At the PET-MAD-S 1.6 (machine-learned potential) level, Sc2GaN3 [#164] (-0.8% uniaxial strain along [11-20]) (remark: without LO-TO splitting) shows a top optical phonon of 701 cm-1. At the rigid-ion Morse (force field) level, Ba2SnTiO6 [#123] (started as P4/mmm) shows a volume of 13.4 Å³/atom.